Simulation summary

Compound & Space group & Functional & Result \\
\hline
orthorhombic In$_3$Se$_2$S$_2$ & #74 & PET-MAD-S 1.6 (machine-learned potential) & enthalpy of formation -0.66 eV atom⁻¹ \\
rhombohedral AsP$_3$ & #146 & DFT-LDA & atomic volume 19.0 Å³ per atom \\